DFT results

Within r2SCAN, Co$_{10}$ThY (P6/mmm, No. 191) is found to have a total magnetic moment per atom of 1.25 μB/atom.
Within r2SCAN, Cu$_6$Ga$_3$S$_4$Sc$_2$Si$_{25}$Zr$_{17}$(001) (Amm2, No. 38) is found to have a meta-GGA (r2SCAN) adsorption energy for *H of -0.06 eV, an E$_{ads}$ of CO (r2SCAN) of -0.52 eV and a r²SCAN adsorption energy difference ΔE_H − ΔE_CO of 0.47 eV.
Within r2SCAN, PbSiO4 (I41/amd) is found to have an electronic dielectric permittivity ε$_{el}$ (r2SCAN meta-GGA) of 4.83.
Within r²SCAN+D4, Pt$_3$Te (I4/mmm, No. 139) is found to have a modulus of rigidity of 41 GPa and a modulus of elasticity of 103 GPa.
Within r²SCAN+rVV10, tin diselenide(001) (C2/m, No. 12) is found to have an E$_{surf}$ of 0.21 J/m^2.
Within a search for surface states (r²SCAN), Be$_4$Se$_3$Te (Pmn2$_1$, No. 31) (remark: may differ on a face or cut of like energy) is found to have a computed part of the energy gap E$_g$ taken up by surface states of 0.27 eV, a computed extent of occupied surface states into the band gap of 0.00 eV and a computed intrusion of empty surface bands into the bulk gap of 0.27 eV.
Within r2SCAN, Ti4Ta2Sn3C4 (P-6m2) is found to have an average volume per atom of 14.5 Å³/atom.
Within G0W0 with the Bethe-Salpeter equation (from r²SCAN), AlSi2B4O5N4(OH) (P-1) (remark: estimated for the indirect exciton, with the direct one at 5.70 eV) is found to have a computed optical band gap (G0W0-BSE) of 5.00 eV.
Be$_{31}$C$_{16}$Mg(110) (I$\bar{4}$3m, No. 217) was studied in r²SCAN+rVV10, where its E$_{surf}$ equals 2.19 J/m^2.
Within r2SCAN, GaGeMo (P6$_1$22, No. 178) is found to have an average volume per atom of 15.0 Å³/atom.
AcAl2 (I41/amd) was studied in r²SCAN, from the Fermi surface, where its average plasma frequency equals 3.64 eV.
Within r2SCAN, Rb3Sc3PoSe5 (Cm) is found to have a total magnetic moment per atom of 0.00 μB/atom.
In experiments on K3PO4 (Pnma), the density is 2.564 g/cm³ (orthorhombic, 290 K). Within r2SCAN, tripotassium phosphate (Pnma, No. 62) is found to have a density ρ of 2.75 g/cc, a formation energy ΔE$_{cp}$ relative to the most competing phases of -182 meV per atom and a cohesive energy per atom of 4.55 eV atom⁻¹.
Magnéli phase O$_{11}$V$_6$(103) was studied in r²SCAN+U, where its energy of adsorption of NH$_3$ at a metal or metalloid ion site equals -1.33 eV and its E$_{ads}$(H$_2$O) − E$_{ads}$(NH$_3$) on a metal or metalloid ion equals 0.18 eV.
Within r²SCAN+rVV10, CaLiMg$_3$N$_4$Y(01$\bar{1}$3) (P3m1, No. 156) is found to have an E$_{surf}$ of 1.36 J/m^2.
Within r2SCAN, F$_6$GeTi (P1, No. 1) is found to have an average volume per atom of 14.5 Å³/atom.